compound; system; functional; remark; log10 of the net rate per site in s⁻¹, ignoring competing reactions (150 °C); log10 of the net rate per site in s⁻¹, ignoring competing reactions (250 °C); log10 of the net rate per site in s⁻¹, ignoring competing reactions (350 °C)
a-Si3N4 surface bearing 4.3 NH2 groups and 4.3 NH groups per nm²; "reaction [C4H11O3Si]* + Mo(CO)6 → [C4H11O3Si]Mo(CO)5* + CO at a full inhibitor layer of butyltrihydroxysilane (bound by Si(nBu)(OH)3 + NH2* → SiC4H11O3* + NH3; 3.4 per nm²), in-plane cell area 1.16 nm², pressure of the gas 10 Pa"; transition-state theory on ωB97M-V//r2SCAN+rVV10; "not checked against measurements; from a constrained structure, not a true saddle; its edge-sharing tetrahedra may be unusually reactive; one patch of a glass that a learned potential made; the separated products may be too high; the slab has a lower form; with estimated vibrations"; -13.4; -10.9; -9.2
amorphous Al2O3 with 7.2 OH per nm²; "reaction [C6H6N]* + GaMe3 → Me* + [C6H6N]GaMe2 (GaMe3 = trimethylgallium) at a full inhibitor layer of aniline (bound by aniline + OH* → C6H6N* + H2O; 4.5 per nm²), less one molecule per cell,, 1.11 nm² cell, gas at 10 Pa"; transition-state theory on r2SCAN+rVV10; "not checked against measurements; an unconfirmed saddle; one patch of a glass that a learned potential made; the slab has a lower form; with estimated vibrations"; -8.1; -7.2; -6.6
methylated amorphous SiO2 (a model of SiOCH), with 2.8 Si-CH3 and 1.4 OH per nm²; "reaction O-H* + Ru(tmm)(CO)3 → O-Ru(CO)3(tmm·H)* (Ru(tmm)(CO)3 = tricarbonyl(trimethylenemethane)ruthenium) at a full inhibitor layer of HCOOH (bound by HCOOH + OH* → CHO2* + H2O; 1.4 per nm²), less one molecule per cell,, 1.45 nm² cell, gas at 10 Pa"; transition-state theory on HSE06-D3(BJ)//r2SCAN+rVV10; "not checked against measurements; one patch of a glass that a learned potential made; the product can fall back, so it assumes a further step that takes 1 s; the slab may have a lower form; with estimated vibrations"; -28.8; -25.9; -24.0
bare Ru(0001); "reaction HfCpCl3 → C5H4Cl3Hf* + H* (by C-H scission; HfCpCl3 = trichloro(cyclopentadienyl)hafnium) at a full inhibitor layer of (dimethylamino)trimethylsilane (bound by SiMe3(NMe2) → SiC5H14N* + ½ H2; 1.9 per nm²), 1.57 nm² cell, gas at 10 Pa"; transition-state theory on r2SCAN+rVV10; "not checked against measurements; from a constrained structure, not a true saddle; the inhibitors move aside, over an unknown barrier; the top may be a constrained point on the way into the layer; with estimated vibrations"; -6.9; -5.9; -5.3